DFT results

compound & space group & system & method & result \\
\hline
In₄GeS₄(100) & Pa-3, no. 205 & top layer S, then 2 In, from the bulk band edges & HSE06 & electron affinity 4.4 eV \\
Mg₂CaF₆(20-1) & C2/m, no. 12 & top layer F, then Mg, from the bulk band edges & HSE06 & electron affinity 0.9 eV \\
L12 Ni₃Ge(111) & - & top layer Ni₃Ge, then Ni₃Ge & r2SCAN & tensile surface stress averaged over directions 3.4 N/m \\
Ga₃PdEu(001) & Cmcm, no. 63 & top layer half a plane of Ga, then EuPdGa & r2SCAN & moment within spheres of topmost atoms (Eu) 6.83 μB \\